{"formula": "SrIrRhO6", "sg": "P-31m", "xc": "PBEsol", "net magnetic moment [μB/atom]": 0.08}
{"formula": "monoclinic Ni2Fe3Mo5", "sg": "Cm, monoclinic", "case": "at 10 GPa", "xc": "HSE06", "net magnetic moment [μB/atom]": 0.99}